Formula  Space group  Case  Method  Remark  Total magnetic moment per cell [μ_B]  Highest spin magnetic moment among all atomic sites [μ_B]
chalcopyrite-type zinc tin phosphide  -  W incorporated on the Sn sublattice, 1 in every 8 substituted  AM05  -  1.926  1.026
NbCu$_{3}$S$_{2}$Te$_{2}$  Cmm2  neutral native Nb interstitial, calculated in a cell of 32 atoms  r²SCAN+D3(BJ)  -  1  0.451
Al$_{2}$InAs$_{2}$Sb  P3m1  neutral Sb vacancy defect (next to 4 In), calculated in a cell of 48 atoms  SCAN+rVV10  doubtful: the moment doesn't fit the electron count, so bands are partly filled on this k-mesh  0.778  0.068
VCa$_{2}$O$_{3}$  C2/m  Zr incorporated on the vanadium sublattice, 1 in every 8 substituted  HLE17  doubtful  15  2.711